When solid Co(C15H26P)(CO) (C15H26P has SMILES CCP(CC)CC[c-]1c(C)c(C)c(C)c1C) (molecular crystal, P212121, Z = 4 (primitive cell)) is calculated with rev-vdW-DF2, the mean bond length ⟨d(Co–C)⟩ is 2.016 Å, the mean bond length ⟨d(Co–P)⟩ is 2.113 Å, the shortest intermolecular d(O···H) is 2.45 Å, the closest intermolecular H···H contact is 2.19 Å and the shortest intermolecular d(C···H) is 2.78 Å.
We ran HSE06 on a $\mathrm{v_{Ge}}$ center in diamond-cubic Ge (at the measured lattice, charge -3, spin 1/2, about C1 symmetry, nucleus: Ge with 4 Ge at 2.46 to 2.52 Å, 5.63 Å from the atom with the most spin) (remark: probably depends on the cell's size; sensitive to the k-mesh; the isotropic part lacks core polarization) and found that its ⁷³Ge hyperfine principal value A$_1$ (ordered by increasing magnitude) is -6.02 MHz, its principal HFCC A(⁷³Ge), intermediate in magnitude is -6.09 MHz and its principal component of A(⁷³Ge) with the largest absolute value is -9.01 MHz.
We ran r2SCAN on an O atom (bonded to 2 In and 1 Ga; to 3 In and 1 Ga without the defect; 2.84 Å from the defect) at interstitial H (charge +1; as a hydroxyl; nearest metals In at 2.7 Å, In at 2.8 Å, In at 2.8 Å, In at 3.0 Å and In at 3.0 Å) in amorphous indium gallium oxide with an atomic In:Ga ratio of 3:1 (remark: such values missed their lab check; a learned potential made the glass; includes a lasting rearrangement of the glass) and found that its ¹⁷O QCC (C_Q) is 4.94 MHz and its asymmetry parameter η of the electric field gradient tensor is 0.30.
We ran rev-vdW-DF2 on tmeda adsorbed on Si-terminated CoSi2(111) precovered with 2.7 Co per nm² (1.12 nm² cell, tmeda: tetramethylethylenediamine) and found that its minimum adsorbate–surface N–Co distance is 2.08 Å, its length of the longest C-N bond within the adsorbed species is 1.50 Å and its r(C–C) within the adsorbate is 1.53 Å.
When a substrate-free Hf$_{0.5}$Zr$_{0.5}$O$_2$ film 6 cation layers thick, cut parallel to the (101) plane of the tetragonal P42/nmc crystal (indexed on a 3.6 × 3.6 × 5.2 Å cell, Hf and Zr in alternate planes, bare, doped with 2 La for Hf and 1 O vacancy per 45 Å² cell, dopants in the outermost cation layer) is calculated with r2SCAN+rVV10 (remark: not checked against measurements; the doped film is only metastable), the average effective coordination number (ECN) of lanthanum atoms is 6.4, the average La–ligand distance in the first coordination shell is 2.423 Å, the mean La Bader charge is 2.15 e, the shortest La–La distance is 3.57 Å, the distance from the O vacancy to the nearest La atom is 4.14 Å and the mean bond-vector change far from the dopant atoms is 0.02 Å.
We ran r2SCAN+rVV10 on one H2O molecule in CH$_2$-bridged OSG (SiCOH) with CH$_2$ at 25% of the bridging sites (modeled as Si$_{32}$C$_{16}$O$_{48}$H$_{32}$) (at one supercell's bottleneck, ringed by 8 Si, 2 C and 6 O atoms and centred 1.51 Å from the nearest atom of the empty host, with a closest H–O contact of 1.78 Å) (remark: the glass is a bond-switching model) and found that its hop length d over the migration barrier is 5.0 Å, its maximum net host-atom displacement Δr$_{max}$ for the jump is 1.4 Å, its diffusion barrier of that individual hop from its less stable site, with coarser settings is 0.29 eV and its single-hop migration barrier from the deeper site (coarser settings) is 0.42 eV.
We ran RPBE ΔSCF on r2SCAN+rVV10 geometries on an Al atom (in AlCl2; bonded to 2 Cl, and to 2 O of the surface) of reacted AlCl3 (split into AlCl2 (on O) and Cl (on Mo)) on Mo(110)-(2×1) with 0.5 ML of O in threefold hollow sites (adsorbate coverage of 0.89 per nm²) (remark: its lab check passed, but had no case like this; its calibration, in a metal, may not carry over; other products may be lower) and found that its Al 2p3/2 XPS peak position on a Fermi-referenced binding-energy scale calibrated with one measured line is 74.62 eV.
When the gas-phase reaction SnMe3(OMe) → SnMe2(OMe) + Me is calculated with a collision-limit estimate on ωB97M(2)//PBE0-D3(BJ) (remark: not checked against measurements), the upper-bound log10 k(p→∞) at 200 °C, with k in s⁻¹ is -13.8, the upper-bound log10 k(p→∞) at 300 °C, with k in s⁻¹ is -8.2 and the upper-bound log10 k(p→∞) at 400 °C, with k in s⁻¹ is -4.2.
We ran r2SCAN on an O atom (bonded to 3 In and 1 Zn; 2.86 Å from the defect) at an O vacancy holding one H (charge -1; as H on metal; the missing O was bonded to 2 In and 1 Ga; nearest metals In at 1.7 Å, In at 1.8 Å, In at 2.1 Å, In at 3.0 Å and In at 3.6 Å) in non-crystalline In–Ga–Zn oxide with [In]:[Ga]:[Zn] = 4:1:1 (remark: not checked against measurements; a learned potential made the glass; it may ionize in a larger cell; metals trap two of the electrons, and in HSE06 such forms are almost never as stable as charge +1; without the cell's charged background, about 0.2 eV higher per unit of positive charge; with the core hole its sign may differ) and found that its initial-state chemical shift of the O 1s binding energy from its mean in the defect-free film is 0.01 eV and its initial-state O 1s core-level shift (CLS) from the same atom's binding energy in the pristine structure is -0.10 eV.
We ran rev-vdW-DF2 on the reaction CH4* → CH3* + H* on Al-terminated RuAl(100) precovered with 7.4 CH3 per nm² (surface cell area 1.07 nm²) (remark: the layer rearranges into a higher form than its reference, and a lower one may exist) and found that its TS C···H distance (bond cleavage) is 1.54 Å, its TS imaginary mode frequency with a frozen slab (absolute value) is 1394 cm-1, its net charge on the adsorbate at the saddle point (Bader partitioning) is -0.53 e and its ZPVE correction to the forward barrier height is -0.12 eV.
When Si-substituted Pca2₁ HfO$_2$, 6.25% of cation sites ((111) film, +2% biaxial strain, Hf$_{30}$Si$_2$O$_{64}$ SQS cell, homogeneous polarization switching via the tetragonal phase) is calculated with HSE06 on r2SCAN+rVV10 geometries (remark: the polar phase is strongly distorted; the tetragonal structure is distorted), the theoretical E$_{gap}$ (at the transition state) is 6.1 eV.
When the gas-phase reaction [MoMe5]2 → 2 MoMe5 is calculated with PBE0-D3(BJ) (remark: not checked against measurements; a ground state's spin is unsure; the dimer is a loose pair), the enthalpy change of dissociation at 298 K is 15.7 kJ/mol and the ΔrS(298 K, 1 bar) is 160 J/(mol K).
When Sc-site S at the [001] symmetric tilt Σ5 (210) boundary in the L1₂ intermetallic Al$_3$Sc (one segregated atom for every 1.12 nm² of boundary) is calculated with r2SCAN (remark: not checked against measurements; the solute relaxes over 1 Å off that site), the energy of the solute at its most stable segregation site minus that on a substitutional site in bulk Al$_3$Sc is -1.31 eV.
We ran rev-vdW-DF2 on Al(hfac)(CH3)2 adsorbed on Rh(211) (hfac: hexafluoroacetylacetonate) (remark: some starts fell apart, so it may be short-lived) and found that its zero-point energy change on adsorption (ΔZPE) is -0.1 eV, its Bader net charge Q$_{ads}$ is 0.08 e, its adsorption-induced work function change at a coverage of one adsorbate per 1.78 nm² is 0.02 eV and its highest-frequency harmonic mode of the adsorbate is 3039 cm-1.
We ran r2SCAN-D4//PBE0-D3(BJ) on the gas-phase reaction Fe(CO)4(PEt3) → Fe(CO)3(PEt3) + CO (remark: this method missed its lab check; the functionals disagree widely; a ground state's spin is unsure) and found that its bond dissociation enthalpy, ΔH_298 is 212.1 kJ/mol.
When acetic acid adsorbed on Si(100)-(2×1), with one H on each dimer atom (1.18 nm² cell) is calculated with ωB97M-V//r2SCAN+rVV10 (remark: not checked against measurements), the non-dissociative adsorption energy (negative if bound) is -0.43 eV.
When an F atom (bonded to H; accepting an H bond from O) of intact adsorbed HF on amorphous HfO$_2$ with 6.7 OH groups/nm² (adsorbate coverage of 0.84 per nm²) is calculated with HSE06 ΔSCF on r2SCAN+rVV10 geometries (remark: not checked against measurements; one small patch, and a learned potential made the glass; partly dissociated, with a bond stretched by over 18%; at best metastable, as a reacted form is lower), the F 1s binding energy shift relative to F bonded to H in gas-phase HF is -5.12 eV.
We ran ωB97X-D3(BJ) on gaseous SeI⁺ (triplet, cation of: selenium monoiodide) and found that its Se Hirshfeld charge is 0.49 e, its I Hirshfeld charge is 0.51 e, its spin population (Hirshfeld) of the selenium atom is 1.40 and its spin population (Hirshfeld) of the iodine atom is 0.60.
We ran r2SCAN+rVV10 on the reaction PH3(g) → PH2* + H* (dissociative adsorption; PH2 goes to the Ga atom and H to the As atom) at the two atoms of one dimer (bare Ga and bare As) on clean GaAs(001)-c(4×4)α (the dimer is the middle one of its block, 1.28 nm² cell) and found that its d(P–Ga) at the TS (bond formed) is 2.37 Å, its d(H–As) at the TS (bond formed) is 1.78 Å, its R(P-H) in the transition-state geometry, bond broken is 1.79 Å and its lower bound on the magnitude of the imaginary frequency at the transition state is 850 cm-1.
We ran r2SCAN + Landauer transport on the bcc Mo(110) / 14.2 O atoms per nm² / bcc W(110) junction (from bottom to top, strain no more than 0.3%, close-packed rows aligned) (remark: this method missed its lab check on sharp joins of pure metals; an idealized interface) and found that its specific resistance is 4.68 fΩ m², its electron reflection coefficient R (mean), bottom Mo side incidence is 84.9 %, its average electron reflection coefficient, incident from the top W is 78.4 % and its Landauer–Büttiker conductance per unit area is 0.1743 ×10¹⁵ S/m².
We ran LDA on Ti-substituted Pca2₁ HfO$_2$, 9.38% of cation sites (stress-free, single Hf$_{29}$Ti$_3$O$_{64}$ special quasirandom structure, collective polarization reversal through the nonpolar tetragonal intermediate) (remark: not checked against measurements; the tetragonal structure is distorted) and found that its barrier height for polarization switching is 69.6 meV per formula unit, its ΔE between final and initial polarization states, E$_{final}$ − E$_{initial}$, with dopants kept on their original sites is 2.0 meV per formula unit and its spontaneous polarisation along c, taken as half the switched charge is 57.6 μC cm⁻².
When perovskite SrZrO3 ((001) film at -3% biaxial strain, space group P21/m, pseudocubic axes a ≤ b) is calculated with PBEsol on r2SCAN+rVV10 geometries (remark: not checked against measurements), the mean O Born charge Z* parallel to a is -2.82 e, the mean Born charge of oxygen in the b direction is -2.82 e and the average c-axis Born charge of oxygen is -2.78 e.
When the reaction AlCl3F* → AlCl2F* + Cl* on Al/Ir-terminated IrAl(110) is calculated with RPBE//rev-vdW-DF2, the E$_a$ from the adsorbed reactant is 0.70 eV.
We ran r2SCAN with HSE06 band edges on Ba on Si's site in zinc-blende GeSi (F-43m) (with the pure elements as reservoirs) (remark: not converged with the cell's size; not checked against measurements) and found that its E$_{form}$ (E$_F$ at midgap) is 2.76 eV and its equilibrium charge state for a mid-gap Fermi level is 0.00 e.
When the reaction SiHOH* → OH* + SiH* on Ru(10-11) is calculated with rev-vdW-DF2 (remark: not checked against measurements), the reaction energy with each species adsorbed separately is -0.12 eV.
We ran PBE0-D3(BJ)//ωB97X-D3(BJ) on the reaction WF$_3$Cl(g) → WF$_2$Cl(g) + F(g) (remark: not checked against measurements; a ground state's spin is unsure) and found that its bond strength (BDE, 0 K) is 4.91 eV.
We ran HISS on a $\mathrm{Ru_{Al}}$ center in sapphire (Al$_2$O$_3$) (spin magnetic moments of 2 and 1 μB in charge states -3 and -4, respectively, metastable in charge state -3) (remark: one charge is never the lowest (negative U); an unsure charge correction) and found that its ΔQ in the one-dimensional configuration coordinate diagram (-3/-4) is 9.33 amu^½ Å and its max. atomic displacement, -3/-4 is 1.19 Å.
When an O atom (bonded to 3 In; to 3 In and 1 Ga without the defect; 3.45 Å from the defect) at an O vacancy (charge 0; the missing O was bonded to 3 In and 1 Ga; nearest metals Ga at 1.8 Å, In at 2.0 Å, In at 2.4 Å, In at 2.5 Å and Ga at 3.5 Å) in non-crystalline In–Ga–Zn oxide with [In]:[Ga]:[Zn] = 2:1:2 is calculated with LAK on r2SCAN geometries (remark: such values missed their lab check; a learned potential made the glass), the ¹⁷O QCC (C_Q) is 3.65 MHz.
We ran ωB97X-D3(BJ) on the gas-phase reaction HN(CH3)2 + Si(NH2)(OSiH3)3 → NH3 + Si(OSiH3)3(N(CH3)2) (second reactant: a molecular model of an amino group on oxide; surface modeled: silicon oxynitride) and found that its reaction entropy ΔS$_r$ (298 K, 1 bar) is -25.3 J/(mol K) and its ZPE correction to ΔH$_{rxn}$ is -3.5 kJ/mol.
We ran ωB97M-V/SMD//B3LYP-D4 on the second intermediate in the aqueous cleavage of the Ga-O bond of Ga(OH)2(H2O)-OGa(OH)2(H2O) (a cluster model of Ga2O3) by HO2⁻ (keeping its O-O bond) (3 further explicit waters, etchant at 1 mol/L, a path on which the metal first binds the new group; at this point: with the bond whole and a new group other than water on the metal) and found that its Ga-O Wiberg bond order (bond to the leaving group) is 0.69, its intrinsic atomic orbital partial charge on the central gallium atom is 1.32 e and its q$_{IAO}$(leaving O) is -1.00 e.
We ran r2SCAN on an O atom (bonded to 3 In and 1 Ga; 2.94 Å from the defect) at an O vacancy holding one H (charge +1; as H on metal; the missing O was bonded to 2 In and 1 Zn; nearest metals Zn at 1.8 Å, In at 2.1 Å, In at 2.1 Å, Ga at 3.3 Å and Zn at 3.5 Å) in amorphous InGaZnO4 (cooled at 3 K/ps) (remark: such values missed their lab check; a learned potential made the glass) and found that its ¹⁷O QCC (C_Q) is -2.19 MHz and its asymmetry parameter η of the electric field gradient tensor is 0.88.
We ran r2SCAN+rVV10 on a 6-atom Ru cluster on α-cristobalite SiO2(101) with 4.9 Si-CH3 per nm² (lowest heaped or upright form) and found that its d$_{min}$(Ru-Ru) in the cluster is 2.39 Å, its shortest interatomic distance to H in the surface is 1.87 Å, its overall charge state of the cluster from Bader charge analysis is 0.14 e, its Σm_Hirshfeld over the cluster atoms (spin only) is 7.8 μ_B and its adhesion energy relative to the free cluster frozen in its supported geometry (positive = bound) is 1.95 eV.